Computed values

amorphous InGaZnO4 of low density (5.53 g/cm³), In atom (bonded to 6 O at 2.10 to 2.26 Å), defect-free, quenched sample 1 by r2SCAN meta-GGA (remark: such values missed their lab check, which had only other elements; a learned potential made the glass) -> quadrupole coupling C_Q of ¹¹⁵In 186 MHz, field-gradient asymmetry η 0.67